First-principles data

| crystal | case | method | remark | result |
|---|---|---|---|---|
| amorphous HfO2 with 6.7 OH per nm² | Ge atom (bonded to 4 Cl, and to 2 O of the surface) of intact adsorbed GeCl4, coverage 0.84 per nm² | r2SCAN ΔSCF on r2SCAN+rVV10 geometries | not checked against measurements; one small patch, and a learned potential made the glass; a 3p hole stands in for the 3d one; at best metastable, as a reacted form is lower | core-level Ge 3d5/2 binding-energy shift (relative to Ge bonded to 4 Cl in gaseous GeCl4) -2.92 eV; initial-state part of the Ge 3d5/2 shift (relative to Ge bonded to 4 Cl in gaseous GeCl4) -1.69 eV; final-state (screening) part of the Ge 3d5/2 shift (relative to Ge bonded to 4 Cl in gaseous GeCl4) -1.23 eV |
| bare (0001)-oriented cobalt surface | Ge atom (in GeH3; bonded to 3 H, and to 3 Co of the surface) of the adsorbed product of the step GeH4 → GeH3* + H*, at a coverage of 1.19/nm² | r2SCAN ΔSCF on r2SCAN+rVV10 geometries | not checked against measurements; a 3p hole stands in for the 3d one; the product may have lower forms | core-level Ge 3d5/2 binding-energy shift (relative to Ge bonded to 4 H in gaseous GeH4, after adding the adsorbate-free surface's work function) -2.70 eV; initial-state part of the Ge 3d5/2 shift (relative to Ge bonded to 4 H in gaseous GeH4, after adding the adsorbate-free surface's work function) 0.87 eV; final-state (screening) part of the Ge 3d5/2 shift (relative to Ge bonded to 4 H in gaseous GeH4, after adding the adsorbate-free surface's work function) -3.57 eV |